Computed values

When WS2 containing 10^20.35 Ta atoms/cm³, grown at 700 °C and anion richness 0.6 (0 = anion-poor, 1 = anion-rich) is calculated with our DFT code (r2SCAN), the log10 p (cm^-3) is 20.35, the acceptor energy level is 0.110 eV and the supersaturation Δμ is -0.0972 eV.
When B-doped Si (10^19.71 cm⁻³) grown at 1200 °C is calculated with our DFT code (r2SCAN), the log10 p (cm^-3) is 19.71 and the supersaturation Δμ is -0.190 eV.
When GaSb grown in a hydrogen ambient (10^−1 bar, 600 °C, anion share 0.2) with Zn at a doping level of 10^20.05 cm⁻³ and given a post-growth anneal at 400 °C is calculated with VASP (PBEsol with hybrid band edges), the log10 p (cm^-3) is 20.05, the acceptor energy level is 0.0107 eV, the log₁₀(compensating charge density/cm⁻³) is 16.93, the log₁₀ solid solubility (cm⁻³) is 20.09 and the supersaturation Δμ is -0.0215 eV.
We ran VASP (PBEsol with hybrid band edges) on Ga-doped Ge (10^15.4 cm⁻³) grown at 700 °C and found that its log10 p (cm^-3) is 15.40 and its supersaturation Δμ is -1.53 eV.
When 10^19.62 cm⁻³ Ga-doped Ge–43 at.% Si grown at a temperature of 500 °C is calculated with VASP (PBEsol with hybrid band edges), the log10 p (cm^-3) is 19.62, the acceptor energy level is 0.0232 eV, the log₁₀(compensating charge density/cm⁻³) is 12.32 and the supersaturation Δμ is 0.0322 eV.
When GaAs grown in a hydrogen ambient (10^−1 bar, 550 °C, anion share 0.5) with Mg at a doping level of 10^19.18 cm⁻³ and given a post-growth anneal at 450 °C is calculated with VASP (PBEsol), the log10 p (cm^-3) is 19.18, the log₁₀(compensating charge density/cm⁻³) is 14.09 and the supersaturation Δμ is 0.0965 eV.
When ZnTe with dopant densities of 10^20.2 cm⁻³ for P and 10^17 cm⁻³ for Cl after growth at 400 °C with anion share 0.3 is calculated with VASP (PBEsol), the log10 p (cm^-3) is 20.20, the log₁₀(compensating charge density/cm⁻³) is 15.94 and the supersaturation Δμ is 0.340 eV.
When GaP containing 10^18.5 Zn atoms/cm³, grown at 900 °C and anion richness 0.5 (0 = anion-poor, 1 = anion-rich) is calculated with HSE (33% exact exchange) defect energies in mass action, the log10 p (cm^-3) is 18.34 and the log₁₀(compensating charge density/cm⁻³) is 14.8.
When Na-doped (10^17 cm⁻³) CdTe alloyed with 8% MgTe and grown at 800 °C with an anion share of 0.9 is calculated with VASP (PBEsol with hybrid band edges), the log10 p (cm^-3) is 16.63, the acceptor energy level is 0.0633 eV, the log₁₀ solid solubility (cm⁻³) is 20.26 and the supersaturation Δμ is -0.600 eV.
When BP, doped with 10^19.05 cm⁻³ Be, grown at 1100 °C with anion share 1 is calculated with VASP (PBEsol with hybrid band edges), the log10 p (cm^-3) is 18.82, the acceptor energy level is 0.0792 eV, the log₁₀ solid solubility (cm⁻³) is 18.29 and the supersaturation Δμ is 0.404 eV.
We ran VASP (PBEsol with hybrid band edges) on CuI with dopant densities of 10^15.1 cm⁻³ for Li and 10^15 cm⁻³ for Cd after growth at 350 °C with anion share 1 and found that its log10 p (cm^-3) is 19.48, its acceptor energy level is 0.150 eV, its log₁₀(compensating charge density/cm⁻³) is 17.88, its log₁₀ solid solubility (cm⁻³) is 21.44 and its supersaturation Δμ is -0.631 eV.
When 1400 °C-grown cubic BN (anion share 1) Be-doped to 10^20 cm⁻³ is calculated with VASP (PBEsol with hybrid band edges), the log10 p (cm^-3) is 15.53, the log₁₀(compensating charge density/cm⁻³) is 19.38 and the supersaturation Δμ is 1.13 eV.